DFT results

[ωB97X-D3(BJ)] gaseous Nb(NMe2), name: (dimethylamido)niobium: d(Nb–N) = 1.951 Å
[PBE0-D3(BJ)] gaseous Nb(NtBu)Et3: distance from the central Nb to the ligand N atom = 1.737 Å, shortest centre–ligand Nb–C bond length = 2.155 Å, largest Nb-C separation between central Nb and a ligand C = 2.167 Å, central Nb atomic charge from intrinsic atomic orbitals = 1.27 e, q_Bader(Nb), central atom = 2.15 e
[ωB97X-D3(BJ)] gaseous Nb(NtBu)H3, name: (tert-butylimido)trihydridoniobium: d(Nb–N) = 1.712 Å, distance from central Nb to ligand H = 1.784 Å, H-Nb-H bond angle = 116 deg, angle subtended at Nb by H and N = 101 deg
[B3LYP-D4/C-PCM] first transition state in the aqueous cleavage of the Nb-N bond of NbO(OH)2-NHNbO(OH)2 (a cluster model of the oxidised surface of a nitride of Nb) by HCl, 3 further explicit waters, etchant at 1 mol/L, its parts already together, a path on which the metal first binds the new group; at this point: Nb-Cl forms: d(Nb–N) for the bond to the leaving group = 2.146 Å, imaginary frequency magnitude = 119 1/cm, forming Nb–Cl bond distance = 3.283 Å, angle between the forming bond and the leaving-group bond = 71 deg
[ωB97X-D3(BJ)] gaseous Nb(NtBu)(OH)3⁻, doublet, anion of: (tert-butylimido)trihydroxoniobium: d(Nb–N) = 1.798 Å, min. Nb-O distance (centre to ligand) = 1.984 Å, longest center-to-ligand Nb–O distance = 2.044 Å, θ_min(N–Nb–O) = 112 deg, largest angle subtended at Nb by N and O = 116 deg, θ_min(O–Nb–O) = 81 deg
[ωB97X-D3(BJ)] the transition state of the gas-phase silylation Nb(N(CH3)2)5 + SiH4 → Nb(N(CH3)2)4(SiH3) + HN(CH3)2, singlet path: distance between the Nb and N atoms of the bond being broken = 2.21 Å, Mayer bond order of the breaking Nb–N bond = 0.39, distance between the H and Si atoms of the bond being broken = 1.80 Å, Mayer bond order of the breaking H–Si bond = 0.50, forming Nb–Si bond length = 3.05 Å, BO_Mayer(Nb–Si) of the forming bond = 0.42
[ωB97X-D3(BJ)] reactant complex of the gas-phase ligand exchange Nb((CH3)3CN)(N(CH3)2)3 + AlCl3 → Nb((CH3)3CN)(N(CH3)2)2Cl + Al(N(CH3)2)Cl2, 2S+1 = 1: niobium–nitrogen distance for the bond that the reaction cleaves = 2.21 Å, Mayer bond order for the niobium–nitrogen bond that undergoes cleavage in the reaction = 0.49, aluminum–chlorine distance for the bond that the reaction cleaves = 2.17 Å, Mayer bond order for the aluminum–chlorine bond that undergoes cleavage in the reaction = 0.88, niobium–chlorine distance for the bond that the reaction forms = 2.97 Å, Mayer bond order (MBO) of the Nb–Cl bond created during the reaction = 0.34
[B3LYP-D4/C-PCM] first intermediate in the aqueous cleavage of the Nb-N bond of NbO(OH)2-NHNbO(OH)2 (a cluster model of the oxidised surface of a nitride of Nb) by H3PO4, 3 further explicit waters, etchant at 1 mol/L, a path on which the metal first binds the new group; at this point: with the bond whole and a new group other than water on the metal: d(Nb–N) for the bond to the leaving group = 2.146 Å